Calculated properties

Sr2LiCuP2 in Pmm2, 2 + 2 superlattice / r2SCAN meta-GGA / mean distance from Li to its 3 nearest neighbours 2.442 Å